{"compound": "F6 Fr2 Na1 Tl1", "space_group": "Fm-3m, No. 225", "system": "neutral vacancy on the thallium sublattice, 40-site supercell", "method": "HSE06", "computed largest Eg near the Fermi energy [eV]": 5.247, "net magnetic moment of the simulation cell (spin only) [μB]": 3}
{"compound": "BeCdSi2P4", "space_group": "I-4", "method": "r2SCAN", "volume [Å^3/atom]": 18.9}